DFT results

V3IrPt2 [P4/mmm] by r2SCAN -> distance between the nearest vanadium and iridium atoms 2.65 Å, distance between the nearest vanadium and platinum atoms 2.71 Å
Cs3Pb2(CO3)3I [C2/m] by r2SCAN -> distance between the nearest carbon and oxygen atoms 1.27 Å, distance between the nearest lead and oxygen atoms 2.31 Å, distance between the nearest cesium and oxygen atoms 2.99 Å, distance between the nearest lead and iodine atoms 3.61 Å
triclinic Li₅O₈Rh₃ [P1̄, no. 2] by r2SCAN -> distance between the nearest rhodium and oxygen atoms 1.99 Å, distance between the nearest lithium and oxygen atoms 2.05 Å
Sr2PdIn7 [P-4m2] by r2SCAN -> nearest-neighbour spacing d(In–In) 2.80 Å, distance between the nearest palladium and indium atoms 2.80 Å, distance between the nearest strontium and indium atoms 3.61 Å
hexagonal AuC₂Nb₄Sb [P6̄m2, no. 187] by r2SCAN -> distance between the nearest niobium and carbon atoms 2.19 Å, distance between the nearest niobium and gold atoms 2.89 Å, distance between the nearest niobium and antimony atoms 2.89 Å
orthorhombic Cu₂NiTe₄ [Imma, no. 74] by r2SCAN -> distance between the nearest copper and tellurium atoms 2.52 Å, distance between the nearest nickel and tellurium atoms 2.59 Å
monoclinic Mo₂Ta₅ [C2/m, no. 12] by r2SCAN -> distance between the nearest tantalum and molybdenum atoms 2.72 Å
Y2IrAl3 [P63/mmc] by r2SCAN -> distance between the nearest iridium and aluminum atoms 2.67 Å, distance between the nearest yttrium and aluminum atoms 3.10 Å
tetragonal InTaTi₂ [P4/mmm, no. 123] by r2SCAN -> distance between the nearest titanium and tantalum atoms 2.81 Å, distance between the nearest titanium and indium atoms 2.96 Å
tetragonal NiRuTaZn [I4̄m2, no. 119] by r2SCAN -> distance between the nearest nickel and zinc atoms 2.63 Å, distance between the nearest tantalum and nickel atoms 2.63 Å, distance between the nearest tantalum and ruthenium atoms 2.63 Å
Rb2SnSb2Se6 [P-3] by r²SCAN+rVV10 -> distance between the nearest antimony and selenium atoms 2.59 Å, distance between the nearest tin and selenium atoms 2.71 Å, distance between the nearest rubidium and selenium atoms 3.48 Å
orthorhombic CrRh [Cmmm, no. 65] by r2SCAN -> nearest-neighbour spacing d(Cr–Cr) 2.45 Å, distance between the nearest chromium and rhodium atoms 2.61 Å
cubic Cr₄GeSe₈ [F4̄3m, no. 216] by r2SCAN -> distance between the nearest germanium and selenium atoms 2.44 Å, distance between the nearest chromium and selenium atoms 2.46 Å
triclinic Co₂MnO₆Pa [P1, no. 1] by r²SCAN+U -> distance between the nearest manganese and oxygen atoms 1.93 Å, distance between the nearest cobalt and oxygen atoms 1.98 Å, distance between the nearest protactinium and oxygen atoms 2.11 Å
rhombohedral Ce₃PuRb₄Te₈ [R3̄m, no. 166] by r²SCAN+rVV10 -> distance between the nearest plutonium and tellurium atoms 3.18 Å, distance between the nearest cerium and tellurium atoms 3.21 Å, distance between the nearest rubidium and tellurium atoms 3.64 Å
tetragonal AuCs₂CuH₆ [I4/mmm, no. 139] by r2SCAN -> distance between the nearest copper and hydrogen atoms 1.54 Å, distance between the nearest gold and hydrogen atoms 1.64 Å, distance between the nearest cesium and hydrogen atoms 3.18 Å
Cs3Cu2MnCl9 [P-3m1] by r²SCAN+U+rVV10 -> distance between the nearest copper and chlorine atoms 2.44 Å, distance between the nearest manganese and chlorine atoms 2.50 Å, distance between the nearest cesium and chlorine atoms 3.49 Å
NaLi2VSe4 [I-42m] by r²SCAN+rVV10 -> distance between the nearest vanadium and selenium atoms 2.28 Å, distance between the nearest lithium and selenium atoms 2.55 Å, distance between the nearest sodium and selenium atoms 2.94 Å
GdMg2 [Fd-3m] by r2SCAN -> nearest-neighbour spacing d(Mg–Mg) 3.04 Å, distance between the nearest gadolinium and magnesium atoms 3.56 Å
trigonal Br₃I₄SSc₃ [P3m1, no. 156] by r²SCAN+rVV10 -> distance between the nearest scandium and sulfur atoms 2.49 Å, distance between the nearest scandium and bromine atoms 2.66 Å, distance between the nearest scandium and iodine atoms 2.88 Å
monoclinic C₇H₅N₄Tl [C2/c, no. 15] by r²SCAN+rVV10 -> distance between the nearest carbon and hydrogen atoms 1.08 Å, nearest-neighbour spacing d(N–N) 1.31 Å, distance between the nearest carbon and nitrogen atoms 1.34 Å, nearest-neighbour spacing d(C–C) 1.38 Å, distance between the nearest thallium and nitrogen atoms 2.80 Å
orthorhombic AuTe₂Zr [Amm2, no. 38] by r²SCAN+rVV10 -> distance between the nearest gold and tellurium atoms 2.85 Å, distance between the nearest gold and zirconium atoms 2.89 Å
orthorhombic OSSrZn [Cmcm, no. 63] by r2SCAN -> distance between the nearest zinc and oxygen atoms 1.97 Å, distance between the nearest zinc and sulfur atoms 2.28 Å, distance between the nearest strontium and oxygen atoms 2.73 Å
tetragonal As₄Co₃La₂ [P4̄m2, no. 115] by r2SCAN -> distance between the nearest cobalt and arsenic atoms 2.31 Å, distance between the nearest lanthanum and cobalt atoms 3.13 Å